At the r2SCAN level, a substitutional lithium atom (LiAl) in hcp aluminium (1/36 substitution) shows a ΔE_sub of -0.32 eV.
At the HSE06 level, zirconium substituting for niobium (ZrNb) (site 3 of 6) in Nb3S5 (niobium sulfide) [P1] (1/12 substitution) shows a ΔE_sub of -0.62 eV.
According to HSE06, lead substituting for tin (PbSn) in Ge2 Si9 Sn1 [Cm] (1/4 substitution) (remark: doubtful: it includes the strain energy of another functional's geometry) has a ΔE_sub of 0.74 eV.
According to rMS-RPBEl, iodine substituting for selenium (ISe) (next to 3 Ag, 1 Bi and 2 Sb) in Ag2 Bi1 Sb1 Se4 [Imma] (1/16 substitution) (remark: doubtful: it includes the strain energy of another functional's geometry) has a ΔE_sub of 0.78 eV.
According to PET-MAD-S 1.6 (machine-learned potential), Ga substituting for Sn (site 2 of 2) in TiPd12Sn3 [P4/mmm] (1 in 6) has a ΔE_sub of -0.02 eV.
At the MACE-MPA-0 (machine-learned potential) level, Sb substituting for Sn in Ca2SnGeTe4 [P2/m] (1 in 4) shows a ΔE_sub of 0.87 eV.
According to r2SCAN+D3(BJ), gold substituting for silver (AuAg) (site 2 of 2) in Ag2 Cu1 P1 Te4 [I-4] (1/8 substitution) has a ΔE_sub of 0.24 eV.
At the PET-OMAD-S (machine-learned potential) level, tin substituting for phosphorus (SnP) (site 2 of 6) in ordered W0.25Mo0.75P1.5As0.5 [Cm] (1/18 substitution) shows a ΔE_sub of 1.96 eV.
At the r2SCAN+D3(BJ)-ATM level, Cd substituting for Ga in AgGaO2 [Pna21] (1 in 8) shows a ΔE_sub of 3.85 eV.
According to HSE06, silicon substituting for aluminum (SiAl) (site 2 of 3) in Sr-Ga-Al compound SrGa2Al6 [P4/mmm] (1/24 substitution) (remark: doubtful) has a ΔE_sub of 0.73 eV.
According to r2SCAN+D3(BJ), bismuth substituting for sulfur (BiS) (site 1 of 3) in wurtzite-stannite CZGeS [Pmn21] (1/16 substitution) (remark: doubtful: it includes the strain energy of another functional's geometry) has a ΔE_sub of 2.84 eV.
At the r2SCAN+SOC level, indium substituting for tin (InSn) (next to 3 Ge and 1 Sn) in ordered Sn0.375Ge0.375Si0.25 [Pm] (1/12 substitution) (remark: doubtful: it includes the strain energy of another functional's geometry) shows a ΔE_sub of 0.22 eV.
According to PBEsol, Ga substituting for Ge in Pd7Ge [Fm-3m] (1 in 4) has a ΔE_sub of -0.31 eV.
According to BEEF-vdW, Mo substituting for Mn in YbMnSb2 [P4/nmm] (1 in 8) (remark: doubtful: it includes the strain energy of another functional's geometry) has a ΔE_sub of 0.10 eV.
At the LDA level, tantalum substituting for molybdenum (Ta_Mo) (site 1 of 2) in TiMo2VS8 (titanium molybdenum vanadium sulfide) [P3m1] (1/6 substitution) (remark: doubtful: it includes the strain energy of another functional's geometry) shows a ΔE_sub of -0.41 eV.
According to r2SCAN, Ti substituting for V in D022 VPd3 [I4/mmm] (1 in 8) has a ΔE_sub of -1.50 eV.
According to PBEsol, cadmium substituting for zinc (CdZn) in Ag1 Cu1 Ge1 Te4 Zn1 [I-4] (1/5 substitution) has a ΔE_sub of -0.02 eV.
At the MACE-MPA-0 (machine-learned potential) level, manganese substituting for titanium (MnTi) (site 1 of 2) in CrTiHfN3 (chromium titanium hafnium nitride) [Cm] (1/6 substitution) shows a ΔE_sub of 3.18 eV.
According to HSE06, tellurium substituting for chlorine (TeCl) in a sheet of Cl4 O1 Ru1 Tl1 (1/16 substitution) (remark: doubtful: it includes the strain energy of another functional's geometry) has a ΔE_sub of 0.36 eV.
At the r2SCAN level, Hf substituting for Nb in TaNb2Mo5 [I4/mmm] (1 in 8) shows a ΔE_sub of 0.31 eV.
According to r2SCAN, Si substituting for Sb (site 1 of 4) in Al7P2AsSb4 [R3m] (1 in 16) has a ΔE_sub of 1.03 eV.
According to MACE-MPA-0 (machine-learned potential), lutetium substituting for magnesium (LuMg) (6-fold site) in Mg3Nb6O11 (magnesium niobium oxide) [P-3m1] (1/6 substitution) has a ΔE_sub of -1.28 eV.
At the HSE06+D3(BJ) level, sulfur substituting for selenium (SSe) (site 3 of 7) in Mo3 Se7 Te1 Ti1 [P1] (1/14 substitution) shows a ΔE_sub of -0.39 eV.
According to HSE06, Ni substituting for Pd (site 4 of 4) in LaPd8In2 [P-1] (1 in 24) (remark: doubtful: it includes the strain energy of another functional's geometry) has a ΔE_sub of 1.21 eV.